CdSnAsP [C2, #5], C2 order with 67% unlike pairs by PBEsol → energy relative to the I212121 order 0.000 meV/atom
Pb3MoO6 [C2/m, #12], -3% biaxial strain in the (001) plane, other dimensions held by PBEsol → electron effective mass 0.55 electron masses
wurtz-kesterite Ag2ZnSiS4, -1.5% uniaxial strain along [010] by HSE06 → lattice constant a 6.457 Å, lattice constant b 6.501 Å, lattice constant c 10.25 Å, density 4.324 g/cm³, mean distance to the nearest neighbour 2.257 Å, shortest distance from Si to its first shell of neighbours 2.126 Å; vs observed: unstrained Ag2ZnSiS4 (monoclinic, Pc): density = 4.366 g/cm³ (calculated from X-ray cell)
MgSiCl6 [R-3, #148] by r2SCAN → electron effective mass 0.78 electron masses
HfMoCN [R3m] by PET-MAD-S 1.6 (machine-learned potential) (remark: without LO-TO splitting) → highest zone-center phonon 638 cm⁻¹
Yb2O2S [P-3m1], at 3 GPa by PBEsol (remark: doubtful) → electron effective mass 0.63 electron masses
Hf2CTe [P63/mmc, #194] by LDA → formation energy -1.0 eV per atom
Mg7P3 [P63mc, #186] by PET-OMat-S (machine-learned potential) → lowest optical phonon at the zone centre (negative if imaginary) 71.06 cm⁻¹
CB4Cl6O [R3m, #160] by GLLB-SC → computed band gap 6.5 eV
SrCF [C2/m, #12], -4.5% biaxial strain in the (001) plane, other dimensions held by GLLB-SC → electron effective mass 0.91 electron masses
SnO [I4/m, #87], +2.4% biaxial strain in the (100) plane, other dimensions held by r2SCAN+rVV10 → electron effective mass 1.00 electron masses
ordered Cd0.25Hg0.75S0.25Te0.75 [Amm2, #38] by vdW-DF-cx → formation energy -0.2 eV per atom
Ti3V2Co3 [Immm, #71] by PBEsol → formation energy -0.3 eV per atom
NbPt3 [Pm-3m, #221], +0.75% uniaxial strain along [001] by MACE-MPA-0 (machine-learned potential) → energy relative to the unstrained cell 0.510 meV/atom, uniaxial stress, positive in tension 1.350 GPa
PbSi5Ge6 [C222, #21] by r2SCAN → formation energy 0.1 eV per atom
Sc2VAsO8 [Amm2, #38] by r2SCAN → formation energy -2.8 eV per atom
C16H24Br4CuN2 [C2] by rVV10 → volume 11 Å³ per atom
NiAs-type BaO, -2% biaxial strain in the (10-10) plane by r2SCAN+D4 → volume 20 Å³ per atom
WTa2Al8 [C2/m] by r2SCAN+rVV10 → density of states within about 0.4 eV of the Fermi level 0.359 states/eV per atom
LiHTe [Pmc21, #26], +2.25% biaxial strain in the (100) plane by LAK (remark: doubtful) → electron effective mass 0.49 electron masses
WAgCoCu [F-43m, #216] by PBEsol → volume 13 Å³ per atom
YSiO [R-3m] by PBEsol (remark: without LO-TO splitting) → highest zone-center phonon 446 cm⁻¹
C3H3BrN2S3 [P21/m, #11] by rVV10 → lowest optical phonon at the zone centre (negative if imaginary) 10.77 cm⁻¹
HfPt7 [I4/mmm, #139] by PBEsol → formation energy -0.6 eV per atom